DFT results

Q: What does DFT (r2SCAN) give for scheelite zirconium germanate(101) surface (remark: about 1.4 eV more on a face of like energy)?
A: The ionisation energy I at the semilocal level is 6.80 eV and the semilocal EA is 2.20 eV.

Q: What does r2SCAN+rVV10 give for O5 Pb1 Ti2 [Pmmn, No. 59]?
A: The calculated Eg (direct) is 2.67 eV.

Task: estimate the DFT (r2SCAN) result for rubidium aluminate(100) surface [I-42d, No. 122].
Answer: surface energy 1.23 J/m²

Q: What does hybrid DFT (HSE06) give for O6 Si2 Zr1 [C2/c, No. 15]?
A: The calculated Eg (direct) is 6.96 eV, the calculated density is 3.49 g/cm³ and the formation energy ΔEcp relative to the most competing phases is 48 meV per atom.

Task: estimate the DFT (r2SCAN) result for CaS3O10 [P21/c].
Answer: EST (electron) 3.62 eV and separation between the self-trapped electron level and the bottom of the conduction band 6.08 eV

Task: estimate the DFT (r2SCAN) result for MgHfAu4 [C2/m].
Answer: rigidity modulus 47 GPa and Young's modulus 126 GPa

Task: estimate the hybrid DFT (HSE06) result for sodium ditungstate [Cmc21, No. 36].
Answer: calculated Eg (direct) 3.86 eV

Q: What does DFT (r2SCAN) give for In1 La12 O48 Y11 [Cm, No. 8]?
A: The ΔHf is -3.07 eV/atom.

Q: What does RPA, on RPBE's structures give for the (100) surface of NiO [Fm-3m] (sites: 1)?
A: The adsorption energy of OH in the random phase approximation is -0.16 eV.

Task: estimate the r2SCAN+U result for Fe1 Li4 O12 Sb1 W2 [P1, No. 1].
Answer: volume per atom 10.1 Å^3/atom

Task: estimate the r2SCAN+rVV10 result for C2 Nb1 V3(001) surface [Imma, No. 74].
Answer: work function φ 3.47 eV

Task: estimate the DFT (r2SCAN) result for B1 Ca1 H5 [Pmn21, No. 31].
Answer: calculated density 1.53 g/cm³, formation energy ΔEcp relative to the most competing phases 19 meV per atom and cohesive energy per atom 3.29 eV/atom

Task: estimate the DFT (PBEsol) result for Co1 Sn1 [P6/mmm, No. 191].
Answer: calculated density 9.00 g/cm³, formation energy ΔEcp relative to the most competing phases -41 meV per atom and N(EF) 0.49 per eV per atom

Q: What does r2SCAN+rVV10 give for titanium monosulfide(11-22) surface [P-6m2, No. 187]?
A: The surface energy is 1.89 J/m².

Q: What does RPBE give for the (110) surface of In2GeTe [I-42d] (remark: on (110), next to In and Te)?
A: The activation barrier Ea for dissociating gaseous H2 on the surface, calculated with the RPBE functional is 1.27 eV, the H2 dissociation TS energy (RPBE) is 1.27 eV and the E_ads(dissociated H2, adjacent fragments, RPBE) is 1.01 eV.

Q: What does BEEF-vdW give for V2IrB2 [Pnnm] (compare: mixture)?
A: The energy of formation ΔEf at the BEEF-vdW level is -0.691 eV/atom, the BEEF-vdW ensemble standard deviation of the formation energy is 0.096 eV/atom, the spread of ΔE = E − E(competing-phase mixture) is 19 meV per atom and the proportion of ensemble members predicting it to be more stable than the competing-phase mixture is 0.00 %.

Q: What does DFT (r2SCAN) give for Cu1 Ge3 V12 [Pmmm, No. 47]?
A: The net magnetization is 0.00 μ_B/atom.

Task: estimate the DFT (r2SCAN) result for La2 Pd3 Sn5 [Ibam, No. 72].
Answer: volume per atom 23.6 Å^3/atom

Q: What does RPBE give for tetragonal diplatinum silicide (remark: −0.47 eV on another face)?
A: The H adsorption energy (RPBE) is 0.03 eV.

Q: What does r2SCAN+rVV10 give for Ag2 Ge1 K2 Se4 [Fddd, No. 70]?
A: The rigidity modulus is 11 GPa and the Young's modulus is 30 GPa.

Q: What does DFT (r2SCAN) give for Cu1 Nd2 O6 Sn1 [P21/m, No. 11]?
A: The volume per atom is 12.7 Å^3/atom.

Q: What does DFT (r2SCAN) give for Al1 Lu3 O6(11-23) surface [R-3, No. 148]?
A: The surface energy is 1.49 J/m².

Task: estimate the DFT (r2SCAN) result for Sn3 Sr1 [R-3m, No. 166].
Answer: surface energy γ of the lowest-energy face in its most stable termination 0.34 J/m² and work function ϕ of the energetically favoured termination of the easiest-to-form crystal face 3.30 eV

Task: estimate the DFT (r2SCAN) result for the (102) surface of BaS3 [P-421m].
Answer: surface energy 0.40 J/m²

Q: What does DFT (r2SCAN) give for the (100) surface of LiThCu4 [F-43m]?
A: The surface energy is 1.28 J/m².

Q: What does DFT (r2SCAN) give for Al1 Mo4 Se8 [F-43m, No. 216] (remark: the magnetic order is undecided)?
A: The max. atomic moment is 0.20 Bohr magnetons, the magnetization is 0.04 T and the energy of the lowest non-ferromagnetic order relative to the ferromagnetic state is 1 meV per magnetic atom.

Task: estimate the G0W0 from r2SCAN result for Ga7AlAs8 [F-43m].
Answer: bandgap calculated with G0W0 1.68 eV

Q: What does hybrid DFT (HSE06) give for CaFe2O4-type BaHo2O4 (remark: 4f levels left out)?
A: The calculated band-gap energy is 4.78 eV.

Task: estimate the DFT (r2SCAN) result for Be1 Cd4 S5 [I-4, No. 82].
Answer: energy separation to the next conduction band at the CBM 2.97 eV, minimum energy spacing between the highest and second-highest valence bands near the band edge 0.00 eV, smallest principal effective mass of holes 0.97 m_0, mh* along the heaviest direction 1.08 m_0, splitting between the spin-up and spin-down valence band maxima 0.00 eV and VB1–VB2 splitting at the VBM 0.00 eV

Task: estimate the DFT (r2SCAN) result for Co8Pd [I4/mmm].
Answer: max. atomic moment 2.00 Bohr magnetons, magnetization 1.75 T, absolute spin polarisation at the Fermi level 58 % and energy of the lowest non-ferromagnetic order relative to the ferromagnetic state 222 meV per magnetic atom

Task: estimate the r2SCAN+rVV10 result for O2 Sn1 Zr2 [I4/mmm, No. 139].
Answer: calculated density 6.99 g/cm³, formation energy ΔEcp relative to the most competing phases 131 meV per atom, cohesive energy per atom 6.63 eV/atom and N(EF) 0.43 per eV per atom

Task: estimate the a constant relaxation time in r2SCAN result for B20 CoSi [P213] (temperature: 300).
Answer: S (undoped, T = 300 K) 11 μV K⁻¹